Calculated properties

Compound & Space group & Case & Functional & Remark & Result \\
\hline
dissociative ionization of gaseous SnH2(OH) into SnH(OH) + H⁺ + 2 e⁻ by electron impact & - & - & B2GP-PLYP-D3(BJ)//ωB97X-D3(BJ) & not checked against measurements & thermochemical threshold at 0 K 14.96 eV \\
hexagonal MoP & P-6m2 & Al_Mo defect & RPBE on r2SCAN geometries & not checked against measurements & E_sol(Al), μ_Al = E_bulk(Al), μ_Mo = E_bulk(Mo) 2.21 eV \\
amorphous SiO2 with 4.1 OH per nm² & - & reaction O-[C3H9Si]* + Ru(EtCp)(dmpd) → O-Ru(EtCp)* + [C3H9Si]dmpd (Ru(EtCp)(dmpd) = (2,4-dimethylpentadienyl)(ethylcyclopentadienyl)ruthenium) at a full inhibitor layer of (dimethylamino)trimethylsilane (bound by SiMe3(NMe2) + H* → SiC3H9* + C2H7N; 2.8 per nm²), 1.45 nm² cell, gas at 10 Pa & transition-state theory on optB88-vdW//r2SCAN+rVV10 & not checked against measurements; from a constrained structure, not a true saddle; one patch of a glass that a learned potential made; the final products' energy is unknown; the slab has a lower form; with estimated vibrations & base-10 logarithm of the per-site net rate in s⁻¹ at 150 °C, assuming no competing reactions -39.8; base-10 logarithm of the per-site net rate in s⁻¹ at 250 °C, assuming no competing reactions -32.5; base-10 logarithm of the per-site net rate in s⁻¹ at 350 °C, assuming no competing reactions -27.5 \\
amorphous In-Ga-Zn-O (In:Ga:Zn = 3:1:2) & - & O atom (bonded to 4 Zn; 2.60 Å from the defect) at an O vacancy holding one H (charge -1; as H on metal; the missing O was bonded to 2 In and 2 Zn; nearest metals In at 1.3 Å, In at 1.7 Å, In at 2.8 Å, Zn at 3.8 Å and Ga at 3.8 Å) & r2SCAN meta-GGA & such values missed their lab check; a learned potential made the glass; metals trap two of the electrons, and in HSE06 such forms are almost never as stable as charge +1 & oxygen-17 quadrupolar coupling C_Q 1.08 MHz; η (EFG) 0.54 \\
bare RuAl(110) & - & Cl atom (in CH3AlCl; bonded to Al, and to Ru of the surface) of reacted AlMeCl2 (split into CH3AlCl (on Ru) and Cl (on Al and Ru)), coverage 1.00 per nm² & r2SCAN+rVV10 & other products may be lower & bonded Cl–Al distance 2.26 Å; Cl–Ru bond length to the surface 2.50 Å; vertical distance above the highest heavy atom of the adsorbate-free surface 2.6 Å \\
pyridine adsorbed on bare GaAs(110) & - & 0.74 intact molecules per nm² & r2SCAN+rVV10 & - & net Bader charge of the adsorbate 0.07 e; vacuum energy level shift on adsorption -1.05 eV \\
amorphous In-Zn oxide (In:Zn = 1:1) & - & O atom (bonded to 1 In and 3 Zn at 1.98 to 2.15 Å), defect-free, quenched sample 2 & r2SCAN with semicore states & such values missed their lab check; a learned potential made the glass & oxygen-17 quadrupolar coupling C_Q 1.94 MHz \\
amorphous In-Ga-Zn-O (In:Ga:Zn = 1:3:2) & - & O atom (bonded to 2 Ga and 1 Zn; 3.02 Å from the defect) at an O vacancy holding two H (charge 0; as two H on metals; the missing O was bonded to 2 Ga and 1 Zn; nearest metals Ga at 1.9 Å, Ga at 2.0 Å, Zn at 2.2 Å, Ga at 3.1 Å and Ga at 3.2 Å) & r2SCAN meta-GGA & not checked against measurements; a learned potential made the glass; with the core hole its sign may differ & O 1s binding energy shift in the initial-state approximation, relative to the O mean in the pristine film -0.19 eV; ΔE_B(O 1s, initial state) with respect to the same site in the defect-free cell 0.09 eV \\
gas-phase reaction Ni(CH2CHCH2)Cp → Ni(CH2CHCH2) + Cp & - & - & a collision-limit estimate on ωB97M-V//PBE0-D3(BJ) with Lindemann falloff & not checked against measurements; unsure, as CCSD(T) disagrees & lg(k_upper / s⁻¹) at 300 °C, 100 Pa of N2 -13.0 \\
reduced-density amorphous InGaZnO4 (ρ = 5.53 g cm⁻³) & - & O atom (bonded to 1 In, 1 Ga and 1 Zn; to 2 In, 1 Ga and 1 Zn without the defect; 2.95 Å from the defect) at an O vacancy (charge 0; the missing O was bonded to 1 In and 2 Ga; nearest metals Ga at 1.6 Å, In at 1.7 Å, Ga at 2.5 Å, Zn at 3.0 Å and Ga at 3.5 Å) & r2SCAN meta-GGA & such values missed their lab check; a learned potential made the glass & oxygen-17 quadrupolar coupling C_Q 3.66 MHz; η (EFG) 0.42 \\
Ba-doped monoclinic ZrO2 (P21/c) with Ba on 3.12% of cation sites and charge-compensating vacancies on 1.56% of O sites & - & epitaxially strained to the (001) plane of the polar phase at +2% biaxial strain, in its own lowest-energy orientation, single Zr31BaO63 SQS & r2SCAN+rVV10 & - & density (ρ) 5.806 g/cc; effective polar optical phonon frequency 341 cm-1 \\
polar orthorhombic (Pca21) ZrO2 with La on 12.5% of the cation sites and compensating vacancies on 3.12% of the O sites & - & stress-free, one quasi-random Zr28La4O62 cell & r2SCAN+rVV10 & not checked against measurements; the polar phase is strongly distorted & average high-frequency dielectric constant ε_∞ 4.94 \\
P diffusion along the Σ5(310)[001] STGB in fcc Cu & - & - & RPBE & the same calculation in r2SCAN missed its lab check & segregation energy from the energetically most favorable site in bulk copper (negative if exothermic) -0.65 eV \\
unsupported 6-cation-layer (001) slab cleaved from ferroelectric o-Hf0.5Zr0.5O2 (Pca21) & - & polar axis along c, alternating Hf and Zr planes, 3 H2O adsorbed on each surface and 1 H⁺ transferred from the positive to the negative surface per 26 Å² cell & PBEsol on r2SCAN+rVV10 geometries & not checked against measurements & surface energy (mean of both faces, relative to the crystal and free H2O at 0 K) -0.66 J m⁻²; relative energy (references: bulk monoclinic P21/c and free H2O, 0 K) -124.4 meV per cation; parent-crystal ΔE vs. bulk monoclinic (P21/c) 55.8 meV per cation \\
amorphous In-Ga-Zn-O (In:Ga:Zn = 3:1:1) & - & O atom (bonded to 3 In; 3.43 Å from the defect) at an O vacancy (charge 0; the missing O was bonded to 3 In and 1 Ga; nearest metals In at 1.7 Å, Ga at 1.7 Å, In at 2.6 Å, In at 2.8 Å and In at 3.5 Å) & r2SCAN meta-GGA & not checked against measurements; a learned potential made the glass; with the core hole its sign may differ & O 1s binding energy shift in the initial-state approximation, relative to the O mean in the pristine film -0.18 eV; ΔE_B(O 1s, initial state) with respect to the same site in the defect-free cell 0.10 eV \\
clean Si(001)-(2×1) surface & - & band of the rock of SiH2 bonded to Cl and Si (mixed with the motion of the slab's own bonds; one mode per cell) at the reacting site after the step SiH3Cl(g) → SiH2Cl* + H* (at the two atoms of one dimer (bare Si and bare Si)), supercell cross-section 2.4 nm² & rev-vdW-DF2 & the product may have lower forms & harm. freq. 473 cm-1 \\
2-atom Pt nanocluster on adsorbate-free beta-Si3N4(0001) & - & not reacted with the substrate & HSE06+D3(BJ)//r2SCAN+rVV10 & the same calculation in r2SCAN+rVV10 missed its lab check; the surface is metastable, as it has a lower form & energy of the heaped or upright form less the flat-lying form 3.84 eV \\
the gas-phase dissociative ionization e⁻ + InCl2(NH3) → InCl(NH3)⁺ + Cl + 2 e⁻ & - & - & B2GP-PLYP-D3(BJ)//ωB97X-D3(BJ) & not checked against measurements & thermochemical threshold at 0 K 10.37 eV \\
monoclinic HfO2 & P21/c & Fe_i defect, charge +1, spin 3/2, about Ci symmetry, nucleus: Hf with 7 O at 2.04 to 2.24 Å, 3.8 Å from the atom with the most spin, mean of 2 alike & r2SCAN on HSE06 geometries & - & atomic spin population (Voronoi partitioning) 0.005 electrons \\
the gas-phase reaction [TaCl5]2 → 2 TaCl5 & - & - & PBE0-D3(BJ) & not checked against measurements & dissociation enthalpy ΔH at 298 K 58.1 kJ/mol; reaction entropy at 298 K and 1 bar 185 J/(mol K) \\
gas-phase reaction SbCl3(PH3) → SbCl3 + PH3 & - & - & PBE0-D3(BJ) & a ligand is only loosely held & Sb-P internuclear distance to the outgoing ligand in the undissociated reactant 3.310 Å; total Wiberg-Mayer bond index to the leaving ligand 0.14; QTAIM charge of the leaving ligand in the reactant 0.06 e; vertical bond dissociation energy, electronic energy only 27 kJ/mol \\
oxygen vacancy near the a-Al2O3/a-InGaZnO4 interface & - & 0.2 Å into the amorphous InGaZnO4 from interface 1, total charge 0, reaction: the O vacancy + H2 → 2 H on its cations & r2SCAN meta-GGA & one path at one site in one model; more than one step, with one saddle converged; only H's modes are counted, with one too many at the saddle; not checked against measurements & zero-point energy correction to the forward activation energy, with hydrogen -0.092 eV; ΔZPE of the forward barrier for D -0.065 eV; change in reverse barrier height due to zero-point energy, H case -0.103 eV; change in reverse barrier height due to zero-point energy, D case -0.073 eV; ZPE correction to ΔE_rxn with ordinary hydrogen (protium) 0.011 eV; reaction ZPE change, products minus reactants, with D 0.007 eV \\
bare Ru(0001) & - & reaction Hf(NMe2)4 → Hf(NMe2)3* + NMe2* (Hf(NMe2)4 = tetrakis(dimethylamido)hafnium) at a full inhibitor layer of hexamethyldisilazane (bound by SiMe3(NHSiMe3) → Si2C6H18N* + ½ H2; 1.9 per nm²), 1.57 nm² cell, gas at 10 Pa & transition-state theory on optB88-vdW//r2SCAN+rVV10 & not checked against measurements; an unconfirmed saddle; the inhibitors move aside, over an unknown barrier; the product can fall back, so it assumes a further step that takes 1 s; with estimated vibrations & base-10 logarithm of the per-site net rate in s⁻¹ at 150 °C, assuming no competing reactions -19.1; base-10 logarithm of the per-site net rate in s⁻¹ at 250 °C, assuming no competing reactions -19.3; base-10 logarithm of the per-site net rate in s⁻¹ at 350 °C, assuming no competing reactions -19.4 \\
gas-phase reaction Zr(OEt)4 + H2O → Zr(OH)(OEt)3 + EtOH & - & - & r2SCAN-D4//PBE0-D3(BJ) & not checked against measurements & enthalpy change of the reaction at 298 K 11.5 kJ/mol \\
Hf0.5Zr0.5O2:Pb (Pca2₁, 9.38% cation-site substitution, 4.69% of O sites vacant for charge balance) & - & unstressed, one Zr15Hf14Pb3O61 SQS, uniform polarization inversion, SA-type oxygen displacement across the cation planes, Pbcm structure on the path & r2SCAN+rVV10 & - & cell volume per cation at the saddle point 33.48 Å³; theoretical band-gap energy (at the transition state) 3.19 eV \\
clean TiN (100) facet & - & trichloro(propyl)silane adsorbed, simulation cell cross-section 1.16 nm² & transition-state theory on optB88-vdW//r2SCAN+rVV10 & not checked against measurements & Arrhenius E_a for molecular desorption at 250 °C 1.71 eV; log10 k_des (k_des in s⁻¹) for desorption of the intact molecule at 150 °C -1.7; log10 k_des (k_des in s⁻¹) for desorption of the intact molecule at 250 °C 2.2; log10 k_des (k_des in s⁻¹) for desorption of the intact molecule at 350 °C 4.9; log10 k_des (k_des in s⁻¹) for desorption of the intact molecule at 450 °C 6.7 \\
clean (110) surface of molybdenum & - & tricarbonyl(trimethylenemethane)ruthenium adsorbed on a full inhibitor layer of pyridine (bound by pyridine → C5H4N* + ½ H2; 4.6 per nm²), less one molecule per cell,, simulation cell cross-section 1.54 nm² & transition-state theory on optB88-vdW//r2SCAN+rVV10 & not checked against measurements; with estimated vibrations & Arrhenius E_a for molecular desorption at 250 °C 0.53 eV; log10 k_des (k_des in s⁻¹) for desorption of the intact molecule at 150 °C 11.2; log10 k_des (k_des in s⁻¹) for desorption of the intact molecule at 250 °C 12.5 \\
cleavage of one H atom from adsorbed CH3CCH to form CH3CC* and H* on the Sc/Si termination of ScSi(010) (axes chosen so that c < a < b) & - & - & rev-vdW-DF2 & this method missed its lab check & E_a from the adsorbed reactant 0.83 eV; E_a,app (from the gas-phase reactant) -1.00 eV \\
gaseous tris(acetylacetonato)indium (In(acac)3) & - & In atom (bonded to 6 O), gas phase, single molecule & HSE06 ΔSCF on r2SCAN+rVV10 geometries & its lab check passed, but lacked some of these elements; its calibration, in a metal, may not carry over & E_B(In 3d5/2) (E_vac = 0, calibrated to one experimental line) 449.85 eV \\
two-atom system of uncharged Li and I in free space & - & lowest electronic state found, head-on collision, vs. center-of-mass energy & scalar-relativistic CCSD(T) & not checked against measurements & closest-approach distance at 1000 eV 0.3396 Å; closest-approach distance at 3000 eV 0.2061 Å \\
reaction Rh(C2H4)2(Cp)* → Rh(cyclo[CCHCHCHCH])(C2H4)2* + H* on Rh(111) precovered with 5.7 NH per nm² & - & cell cross-section 1.57 nm^2 & RPBE//rev-vdW-DF2 & any barrier to entering the layer is left out & E_a,app (from the gas-phase reactant) 1.65 eV \\
wurtzite GaN & - & nearest-neighbor V_N–P_N pair, charge 0, spin 1/2, about Cs symmetry, nucleus: Ga with 2 N at 1.96 Å, 1 P at 2.26 Å and 1 Ga at 2.65 Å, 3.15 Å from the atom with the most spin & HSE06 hybrid DFT & the isotropic part lacks core polarization & gallium-69 hyperfine parameter along the principal axis of weakest coupling 955 MHz; intermediate-magnitude principal value of the ⁶⁹Ga hyperfine tensor 956 MHz; ⁶⁹Ga A-tensor eigenvalue of largest magnitude 1056 MHz \\